DFT results

DFT (PBE) gives a (100)-oriented PtNi surface (C2/m) (film thickness 13.1 Å) a γ_surf of 1.7 J m-2.

rigid-ion Morse (force field) predicts that a (001)-oriented TiZrO₄ surface (P2/c) (film thickness 7.6 Å) has a γ_surf of 1.4 J m-2.

MEAM (force field) predicts that a (010)-oriented Ni₂Pd surface (Immm) (film thickness 3.5 Å) has a γ_surf of 1.8 J m-2.

DFT (PBE) predicts that the (001) surface of tetragonal WSi2 (I4/mmm) (3.9 Å film) (remark: doubtful: it includes the strain energy of another functional's geometry) has a γ_surf of 2.4 J m-2.

DFT (PBEsol) predicts that a (001)-oriented K2NiF4-type PbBa₂O₄ surface (film thickness 19.9 Å) has a γ_surf of 0.6 J m-2.

MS2 predicts that a (112̄0)-oriented CuPt-ordered AlGaAs₂ surface (film thickness 4.0 Å) (remark: doubtful: it includes the strain energy of another functional's geometry) has a γ_surf of 0.7 J m-2.

DFT (PBEsol) gives a (100)-oriented Pt₃Se₄Te₂ surface (C2/m) (film thickness 10.1 Å) (remark: doubtful: it includes the strain energy of another functional's geometry) a γ_surf of 0.8 J m-2.

PET-OMat-S (machine-learned potential) gives the (110) surface of Li3Cd (Fm-3m) (13.9 Å film) a γ_surf of 0.5 J m-2.

DFT-LDA predicts that the (0001) surface of AgCu3O2 (R-3m) (12.5 Å film) (remark: doubtful: it includes the strain energy of another functional's geometry) has a γ_surf of 0.5 J m-2.

DFT-LDA predicts that a (001)-oriented monoclinic HfO₂ surface (P2₁/c) (film thickness 10.6 Å) (remark: doubtful: it includes the strain energy of another functional's geometry) has a γ_surf of 2.3 J m-2.

DFT (PBE) gives a (110)-oriented NbTaTiC₃ surface (I4mm) (film thickness 6.6 Å) (remark: doubtful: it includes the strain energy of another functional's geometry) a γ_surf of 1.5 J m-2.

Measurements on SiO2 (phase not stated) find a mean surface energy of 0.287 J/m². DFT (PBEsol) predicts that a (001)-oriented rutile-type SiO₂ surface (film thickness 5.4 Å) has a γ_surf of 1.3 J m-2.

MACE-MPA-0 (machine-learned potential) gives the (110) surface of rock-salt BaS (Fm-3m) (15.7 Å film) a γ_surf of 0.7 J m-2.

DFT (PBE) gives a (110)-oriented zinc blende AlSb surface (film thickness 4.4 Å) a γ_surf of 0.5 J m-2.

PET-OMat-S (machine-learned potential) predicts that a (110)-oriented AlZnSc₂ surface (Fm3̄m) (film thickness 4.7 Å) has a γ_surf of 1.3 J m-2.

DFT (PBE) predicts that a (112̄0)-oriented InNi₄Sb surface (P6̄m2) (film thickness 6.4 Å) has a γ_surf of 1.0 J m-2.

DFT (PBEsol) gives a (100)-oriented AlGa₂NAs₂ surface (I4̄m2) (film thickness 3.7 Å) a γ_surf of 0.5 J m-2.

PET-MAD-S 1.6 (machine-learned potential) predicts that the (010) surface of ZrAs2 (Pnma) (3.6 Å film) has a γ_surf of 0.9 J m-2.

DFT (PBE) gives the (10-10) surface of VMoO2 (P-3m1) (9.5 Å film) (remark: doubtful: the cells may differ in a second way, such as a distortion that only some of them made, so their differences needn't come from the stated change) a γ_surf of -1.0 J m-2.

Measurements on InP (F-43m) find a surface energy of 0.86 J/m² ((110) face, fracture surface energy). DFT (PBE) gives the (10-10) surface of wurtzite InP (P63mc) (10.9 Å film) a γ_surf of 0.5 J m-2.

WC gives a (101)-oriented CdCaF₄ surface (P4/mmm) (film thickness 12.7 Å) (remark: doubtful: it includes the strain energy of another functional's geometry) a γ_surf of 0.4 J m-2.

DFT (PBEsol) predicts that a (112̄0)-oriented KSbO₃ surface (R3̄) (film thickness 5.5 Å) (remark: doubtful: it includes the strain energy of another functional's geometry) has a γ_surf of 0.7 J m-2.

PET-OMat-S (machine-learned potential) predicts that a (111)-oriented L12 Cu₃Pd surface (film thickness 6.4 Å) has a γ_surf of 1.4 J m-2.

PET-OMat-S (machine-learned potential) predicts that a (100)-oriented ReNbSi₄ surface (C2/m) (film thickness 11.9 Å) has a γ_surf of 1.8 J m-2.